DFT results

Compound	Case	Method	Remark	Optical (vertical) defect level for charge +1 → +2, referenced to the valence band edge of In₀.₅Ga₀.₅As [eV]	Structural relaxation energy after vertical charging, q = +1 to q = +2 [eV]	ΔQ (+2/+1) [amu^½ Å]
Ga-on-As substitution close to the Al₂O₃/In₀.₅Ga₀.₅As(001) interface, In₀.₅Ga₀.₅As cation-terminated	0.7 Å deep in In₀.₅Ga₀.₅As from its bottom cation-terminated (001) interface with Al₂O₃ (interface 2), site with 2 Ga and 2 In nearest neighbors	HSE06	one site in one model; one charge is only metastable; includes a wider rearrangement of the stack; the defect moves or rebonds away from this site; not converged with the cell's size; this method missed its lab check; includes rebonding	0.09	0.55	7.0